Within optB88-vdW//r²SCAN+rVV10, the reaction Hf(NMe2)4 → Hf(NMe2)3* + NMe2* (Hf(NMe2)4 = tetrakis(dimethylamido)hafnium) at a full inhibitor layer of butanoic acid (bound by nPrCOOH → C4H7O2* + ½ H2; 6.1 per nm²) on bare Cu(111) (1.48 nm² cell) (remark: not checked against measurements; a lower path may exist; a structure isn't fully relaxed; from a constrained structure, not a true saddle; the inhibitors move aside, over an unknown barrier) is found to have a transition-state level, with the zero of energy at the separated reactants of 5.40 eV and an activation energy from the adsorbed state of 6.18 eV. Within transition-state theory on r²SCAN+rVV10, HfCl4 adsorbed on a full inhibitor layer of octylphosphonic acid (bound by OctPO3H2 → PC8H18O3* + ½ H2; 5.4 per nm²), less one molecule per cell, on bare W(110) (1.48 nm² cell, gas at 10 Pa) (remark: not checked against measurements; the reference layer relaxed to a lower form; with estimated vibrations) is found to have a log10 of the equilibrium fractional coverage of the molecular (non-dissociated) precursor state at 250 °C, ignoring its reactions of -9.7. The reaction N-[C6H12BO2]* + Hf(NMe2)4 → N-Hf(NMe2)3* + [C6H12BO2]NMe2 (Hf(NMe2)4 = tetrakis(dimethylamido)hafnium) at a full inhibitor layer of pinacolborane (bound by HBpin + H* → BC6H12O2* + H2; 1.7 per nm²), less one molecule per cell, on NH2/NH-terminated amorphous Si3N4 (4.3 NH2/nm², 4.3 NH/nm²) (at a gas pressure of 10 Pa, in a 1.16 nm² simulation cell) was studied in transition-state theory on optB88-vdW//r²SCAN+rVV10 (remark: not checked against measurements; crowded by its periodic images; its edge-sharing tetrahedra may be unusually reactive; one patch of a glass that a learned potential made; the slab has a lower form; with estimated vibrations), where its log10 of the first-order rate constant for reaction of the adsorbed species, in s⁻¹, at 250 °C equals -10.2. Within optB88-vdW//r²SCAN+rVV10, the reaction O-H* + HfCpCl3 → O-HfCl3* + CpH (HfCpCl3 = trichloro(cyclopentadienyl)hafnium) at a full inhibitor layer of acetylacetone (enol) (bound by Hacac + OH* → C5H7O2* + H2O; 3.3 per nm²) on amorphous HfO2 with 6.7 OH/nm² (simulation cell cross-section 1.19 nm²) (remark: not checked against measurements; a surface atom is drawn up, over an unknown barrier; one patch of a glass that a learned potential made) is found to have a reaction energy to the adsorbed products, relative to the separated reactants of 0.08 eV and a reaction energy between isolated reactants and isolated products of 0.64 eV. Within transition-state theory on rev-vdW-DF2//r²SCAN+rVV10, the reaction C8H18O3P* + H2 → OctPO3H2 + H* at a full inhibitor layer of octylphosphonic acid (bound by OctPO3H2 + OH* → PC8H18O3* + H2O; 4.1 per nm²) on amorphous SiO2 with 4.1 OH/nm² (at a gas pressure of 10 Pa, in a 1.45 nm² simulation cell) (remark: r2SCAN+rVV10 missed its lab check on layers' densities and losses; one patch of a glass that a learned potential made; the reference surface relaxed to a lower form; the slab has a lower form) is found to have an Arrhenius activation energy for reaction from the adsorbed state (250 °C) of 1.47 eV, a log10 of the first-order rate constant for reaction of the adsorbed species, in s⁻¹, at 250 °C of -2.7, a log10 of the backward rate constant (s⁻¹) at 250 °C of 6.2, an Ea for desorption of the gaseous product (Arrhenius, 250 °C) of 1.19 eV, a log10 k_des (k_des in s⁻¹) for the gaseous product at 250 °C of 10.1 and a log10 of the reactive sticking probability at 250 °C of -16.5. Within transition-state theory on optB88-vdW//r²SCAN+rVV10, MoO2Cl2 adsorbed on a full inhibitor layer of butanethiol (bound by BuSH + NH2* → C4H9S* + NH3; 3.4 per nm²), less one molecule per cell, on Si(100)(2×1) saturated with one NH2/H pair per dimer (all NH2 on one side of the row) (simulation cell cross-section 1.18 nm²) (remark: not checked against measurements; with estimated vibrations) is found to have an Arrhenius activation energy of molecular desorption at 400 °C of 1.21 eV, a lg(k_des/s⁻¹), molecular desorption, T = 250 °C of 4.5, a lg(k_des/s⁻¹), molecular desorption, T = 400 °C of 7.1 and a lg(k_des/s⁻¹), molecular desorption, T = 550 °C of 8.7. Within optB88-vdW//r²SCAN+rVV10, the reaction MoOCl4 → MoOCl3* + Cl* on clean (10-10) surface of ruthenium (simulation cell cross-section 0.92 nm²) (remark: r2SCAN+rVV10 missed its lab check on barriers; its electronic state is in doubt; other bonds change too; r2SCAN+rVV10's magnetism here may be an artefact) is found to have a transition-state level, with the zero of energy at the separated reactants of -5.58 eV. MoCl5 adsorbed on a full inhibitor layer of butyltrihydroxysilane (bound by Si(nBu)(OH)3 + OH* → SiC4H11O3* + H2O; 3.6 per nm²) on amorphous Al2O3 with 7.2 OH per nm² (1.11 nm² cell) was studied in r²SCAN+rVV10 (remark: one patch of a glass that a learned potential made; the slab has a lower form), where its minimum Mo(molecule)–H(inhibitor) distance equals 3.00 Å and its total Bader charge of the adsorbed molecule equals 0.00 e. The reaction Ru(dmbd)(CO)3 → Ru(dmbd)(CO)2* + CO (Ru(dmbd)(CO)3 = tricarbonyl(2,3-dimethylbutadiene)ruthenium) on TiN(111) slab with F adatoms filling all the positions that would continue the N sublattice (at a gas pressure of 10 Pa, in a 0.93 nm² simulation cell) was studied in transition-state theory on r²SCAN+rVV10 (remark: this method missed its lab check on sticking probabilities; a higher saddle may lie on the way; an upper limit), where its Arrhenius activation energy for reaction from the adsorbed state (250 °C) equals 1.73 eV, its lg(A/s⁻¹) for the forward reaction of the adsorbed reactant, T = 250 °C equals 13.6, its log10 of the first-order rate constant for reaction of the adsorbed species, in s⁻¹, at 250 °C equals -3.0 and its log10 of the reactive sticking probability at 250 °C equals -16.1. Within transition-state theory on r²SCAN+rVV10 (no better than guessing on published processes), the initial uptake of methoxo(methyl)bis(methylcyclopentadienyl)hafnium with no inhibitor on bare Cu(111) versus amorphous Si2N2O with 1.7 NH2, 3.4 OH and 3.4 NH per nm² (precursor at 10 Pa) (remark: this method missed its lab check on sticking probabilities; first steps on ideal surfaces, not a film's selectivity; one patch of a glass that a learned potential made; the limits are for a further step that takes 1 s or no time; the slab has a lower form; this approach missed its lab check on selectivity; uptake on Cu(111) may be too high) is found to have a lower limit of log10 of the uptake-rate ratio Cu(111)/Si2N2O at 150 °C of -3.2, a lower limit of log10 of the uptake-rate ratio Cu(111)/Si2N2O at 250 °C of -2.8, a lower limit of log10 of the uptake-rate ratio Cu(111)/Si2N2O at 350 °C of -2.2, an upper limit of log10 of the uptake rate on Cu(111) over that on Si2N2O at 150 °C of 2.0, an upper limit of log10 of the uptake rate on Cu(111) over that on Si2N2O at 250 °C of 2.2 and an upper limit of log10 of the uptake rate on Cu(111) over that on Si2N2O at 350 °C of 2.0. Within rev-vdW-DF2//r²SCAN+rVV10, the reaction C8H17S* → C8H16 + SH* at a full inhibitor layer of 1-octanethiol (bound by OctSH → C8H17S* + ½ H2; 5.9 per nm²) on clean (110) surface of molybdenum (simulation cell cross-section 1.54 nm²) (remark: r2SCAN+rVV10 missed its lab check on layers' densities and losses; a higher saddle may lie on the way) is found to have an activation barrier of 1.93 eV. The reaction O-H* + Ru(PhEt)(Et-chd) → O-Ru(Et-chd)(PhEt·H)* (Ru(PhEt)(Et-chd) = (1-ethyl-1,4-cyclohexadiene)(ethylbenzene)ruthenium) on amorphous MoO3, OH coverage 4.1 nm⁻² (native MoOx model) (at a gas pressure of 10 Pa, in a 1.46 nm² simulation cell) was studied in transition-state theory on rev-vdW-DF2//r²SCAN+rVV10 (remark: this method missed its lab check on sticking probabilities; a higher saddle may lie on the way; a lower path may exist; one patch of a glass that a learned potential made; the product can fall back, so it assumes a further step that takes 1 s; with estimated vibrations), where its log10 of the site-normalized net reaction rate in s⁻¹ at 150 °C, with competing channels neglected equals -11.2, its log10 of the site-normalized net reaction rate in s⁻¹ at 250 °C, with competing channels neglected equals -9.2, its log10 of the site-normalized net reaction rate in s⁻¹ at 350 °C, with competing channels neglected equals -9.3 and its log10 of the site-normalized net reaction rate in s⁻¹ at 450 °C, with competing channels neglected equals -10.1. Within rev-vdW-DF2//r²SCAN+rVV10, the reaction C5H4N* + H2O → pyridine + OH* at a full inhibitor layer of pyridine (bound by pyridine → C5H4N* + H*; 3.8 per nm²) on clean (001) surface of C54-TiSi2 (simulation cell cross-section 1.57 nm²) (remark: r2SCAN+rVV10 missed its lab check on layers' densities and losses; other bonds change too; the slab has a lower form) is found to have a reaction energy to the adsorbed products, relative to the separated reactants of -1.68 eV, a reaction energy between isolated reactants and isolated products of -0.25 eV and an E_des of the gaseous product of 1.43 eV. The reaction [C4H9O3P]H* + HfCl4 → [C4H9O3P]HfCl3* + HCl at a full inhibitor layer of butylphosphonic acid (bound by BuPO3H2 → PC4H10O3* + ½ H2; 5.2 per nm²) on clean distorted cubic-phase TaN(100) (at a gas pressure of 10 Pa, in a 1.54 nm² simulation cell) was studied in transition-state theory on r²SCAN+rVV10 (remark: not checked against measurements; a higher saddle may lie on the way; from a constrained structure, not a true saddle; the ideal slab's distortion is peculiar to this cell; with estimated vibrations), where its Arrhenius activation energy for reaction from the adsorbed state (250 °C) equals 2.49 eV, its lg(A/s⁻¹) for the forward reaction of the adsorbed reactant, T = 250 °C equals 11.6, its log10 of the first-order rate constant for reaction of the adsorbed species, in s⁻¹, at 250 °C equals -12.4 and its log10 of the reactive sticking probability at 250 °C equals -24.9. The reaction Si-H* + Hf(NEtMe)4 → Si-Hf(NEtMe)3* + HNEtMe (Hf(NEtMe)4 = tetrakis(ethylmethylamido)hafnium) on 2×1 reconstruction of the Si0.5Ge0.5 (100) surface terminated with one hydrogen per dimerized atom (simulation cell cross-section 1.22 nm²) was studied in r²SCAN+rVV10 (remark: one random arrangement of the alloy), where its dTS(H–N) of the bond formed in the reaction equals 1.34 Å, its dTS(Hf–Si) of the bond formed in the reaction equals 4.46 Å, its Si–H separation at the saddle point for the bond that breaks equals 1.81 Å and its lower bound on the imaginary frequency of the transition state equals 942 cm^-1. Within optB88-vdW//r²SCAN+rVV10, the reaction Ru(tmm)(CO)3 → Ru(tmm)(CO)2* + CO (Ru(tmm)(CO)3 = tricarbonyl(trimethylenemethane)ruthenium) at a full inhibitor layer of 3-hexyne (bound by hexyne → C6H10*; 0.6 per nm²) on disordered RuO2 on Ru(0001) with an OH density of 3.8 nm⁻² (ruthenium native-oxide model) (simulation cell cross-section 1.57 nm²) (remark: not checked against measurements; its electronic state is in doubt; one patch of a glass that a learned potential made) is found to have a reaction energy between isolated reactants and isolated products of 0.27 eV.